According to PBEsol, La3Pd2Al7 in R-3m has an ω<sub>log</sub> of 14.1 meV, a London penetration depth λ<sub>L</sub> in the clean limit of 61 nm, a ξ<sub>0</sub> (clean limit) of 641 nm and a product λ⟨ω²⟩ of EPC constant and mean square phonon frequency of 162 meV².

At the PBEsol level, Al<sub>2</sub>LaCaSi<sub>2</sub> in P-6m2, hexagonal shows an ω<sub>log</sub> of 12.5 meV, a London penetration depth λ<sub>L</sub> in the clean limit of 75 nm, a ξ<sub>0</sub> (clean limit) of 82 nm, a superconducting gap variation over the Fermi surface of 55 % and a product λ⟨ω²⟩ of EPC constant and mean square phonon frequency of 246 meV².

At the PBEsol level, IrScC in P2<sub>1</sub>3, cubic shows an ω<sub>log</sub> of 20.5 meV, a London penetration depth λ<sub>L</sub> in the clean limit of 97 nm, a ξ<sub>0</sub> (clean limit) of 106 nm, a superconducting gap variation over the Fermi surface of 22 % and a product λ⟨ω²⟩ of EPC constant and mean square phonon frequency of 669 meV².

At the PBEsol level, HgAuAc in P-6m2, hexagonal shows an ω<sub>log</sub> of 5.5 meV, a London penetration depth λ<sub>L</sub> in the clean limit of 49 nm, a ξ<sub>0</sub> (clean limit) of 2326 nm and a product λ⟨ω²⟩ of EPC constant and mean square phonon frequency of 27 meV².

At the PBEsol level, PtBaSb in P-6m2, hexagonal shows an ω<sub>log</sub> of 6.9 meV, a London penetration depth λ<sub>L</sub> in the clean limit of 63 nm, a ξ<sub>0</sub> (clean limit) of 119 nm, a superconducting gap variation over the Fermi surface of 45 % and a product λ⟨ω²⟩ of EPC constant and mean square phonon frequency of 62 meV².

According to PBEsol, CaZn5 in P6/mmm has an ω<sub>log</sub> of 12.7 meV, a London penetration depth λ<sub>L</sub> in the clean limit of 38 nm, a ξ<sub>0</sub> (clean limit) of 2588 nm and a product λ⟨ω²⟩ of EPC constant and mean square phonon frequency of 94 meV².

According to PBEsol, PdH in P3m1 has an ω<sub>log</sub> of 27.0 meV, a London penetration depth λ<sub>L</sub> in the clean limit of 38 nm, a ξ<sub>0</sub> (clean limit) of 398 nm, a superconducting gap variation over the Fermi surface of 77 % and a product λ⟨ω²⟩ of EPC constant and mean square phonon frequency of 1536 meV².

According to PBEsol, In<sub>2</sub>AcLa<sub>5</sub> in P4/mmm, tetragonal has an ω<sub>log</sub> of 7.0 meV, a London penetration depth λ<sub>L</sub> in the clean limit of 80 nm, a ξ<sub>0</sub> (clean limit) of 16 nm, a superconducting gap variation over the Fermi surface of 22 %, a product λ⟨ω²⟩ of EPC constant and mean square phonon frequency of 94 meV² and a clean-limit depairing current density of 102 MA/cm².

According to PBEsol, OsZrP in P-62m, hexagonal has an ω<sub>log</sub> of 10.8 meV, a London penetration depth λ<sub>L</sub> in the clean limit of 106 nm, a ξ<sub>0</sub> (clean limit) of 5 nm, a superconducting gap variation over the Fermi surface of 26 %, a product λ⟨ω²⟩ of EPC constant and mean square phonon frequency of 569 meV² and a clean-limit depairing current density of 173 MA/cm².

At the PBEsol level, PtTcTi<sub>2</sub> in Fm-3m, cubic shows an ω<sub>log</sub> of 14.6 meV, a London penetration depth λ<sub>L</sub> in the clean limit of 53 nm, a ξ<sub>0</sub> (clean limit) of 206 nm, a superconducting gap variation over the Fermi surface of 60 % and a product λ⟨ω²⟩ of EPC constant and mean square phonon frequency of 195 meV².

According to PBEsol, Zr<sub>2</sub>NaSe<sub>3</sub> in P-6m2, hexagonal has an ω<sub>log</sub> of 15.3 meV, a London penetration depth λ<sub>L</sub> in the clean limit of 102 nm, a ξ<sub>0</sub> (clean limit) of 260 nm and a product λ⟨ω²⟩ of EPC constant and mean square phonon frequency of 159 meV².

At the PBEsol level, Nb<sub>2</sub>GeH<sub>2</sub> in I4/mmm, tetragonal shows an ω<sub>log</sub> of 16.2 meV, a London penetration depth λ<sub>L</sub> in the clean limit of 54 nm, a ξ<sub>0</sub> (clean limit) of 71 nm, a superconducting gap variation over the Fermi surface of 45 % and a product λ⟨ω²⟩ of EPC constant and mean square phonon frequency of 770 meV².

At the PBEsol level, Pb<sub>2</sub>NbHf<sub>3</sub>C<sub>2</sub> in P3m1, trigonal shows an ω<sub>log</sub> of 16.1 meV, a London penetration depth λ<sub>L</sub> in the clean limit of 53 nm, a ξ<sub>0</sub> (clean limit) of 431 nm, a superconducting gap variation over the Fermi surface of 140 % and a product λ⟨ω²⟩ of EPC constant and mean square phonon frequency of 393 meV².

According to PBEsol, YLiCSe in C2/m, monoclinic has an ω<sub>log</sub> of 20.8 meV, a London penetration depth λ<sub>L</sub> in the clean limit of 84 nm, a ξ<sub>0</sub> (clean limit) of 63 nm, a superconducting gap variation over the Fermi surface of 39 % and a product λ⟨ω²⟩ of EPC constant and mean square phonon frequency of 1237 meV².

At the PBEsol level, TaAgS<sub>2</sub> in P-6m2, hexagonal shows an ω<sub>log</sub> of 4.0 meV, a London penetration depth λ<sub>L</sub> in the clean limit of 119 nm, a ξ<sub>0</sub> (clean limit) of 480 nm, a superconducting gap variation over the Fermi surface of 169 % and a product λ⟨ω²⟩ of EPC constant and mean square phonon frequency of 91 meV².

At the PBEsol level, SnGaSr in P3m1, trigonal shows an ω<sub>log</sub> of 7.2 meV, a London penetration depth λ<sub>L</sub> in the clean limit of 73 nm, a ξ<sub>0</sub> (clean limit) of 100 nm, a superconducting gap variation over the Fermi surface of 44 % and a product λ⟨ω²⟩ of EPC constant and mean square phonon frequency of 79 meV².